With v2-sregTM, we obtain for VPt₄S₃Se₇ (P3m1) a density of states within about 0.4 eV of the Fermi level of 0.260 states/eV per atom, a spin polarisation near the Fermi level of 56.83 % and a largest spin moment on one atom of 1.422 μB. With OFR2, we obtain for Ru3Co4Sn2 (P-3m1) (remark: not the ground state; doubtful: it includes the strain energy of another functional's geometry) a formation energy of 0.26 eV per atom. Calculations on Cd5ZnS2Te4 (Cm) (+3% biaxial strain in the (001) plane, other dimensions held) with BEEF-vdW yield a calculated band gap of 0.44 eV. Calculations on Mg4Pd2GaAl (P-62m) with PET-MAD-S 1.6 (machine-learned potential) yield a shear modulus (Hill average) of 41.42 GPa, a Young's modulus (Hill average) of 105.9 GPa, a highest zone-centre vibration of the computed cell of 350.4 cm⁻¹, an energy relative to the P-6m2 order of -3.323 meV/atom, a Poisson's ratio (Hill average) of 0.278 and a longitudinal speed of sound in a polycrystal of 5.340 km/s. Calculations on SrMgS2O8 (R-3) with r2SCAN+rVV10 (remark: doubtful: it includes the strain energy of another functional's geometry) yield a formation energy of -2.38 eV per atom. With DFT-r2SCAN, we obtain for In₂Al₂P₃Sb (Cm) a mean electron effective mass of 0.17 electron masses. With r2SCANh, we obtain for Pb₃S₂Te (C2/m) (Immm-type ordering) (remark: doubtful: it includes the strain energy of another functional's geometry) an energy relative to the C2/c order of 5.973 meV/atom. Calculations on Zr3TiSb4 (P-6m2) (P-6m2 order with 0% unlike pairs) with DFT-HSE06 (remark: doubtful: it includes the strain energy of another functional's geometry) yield an energy relative to the P3m1 order of 0.789 meV/atom.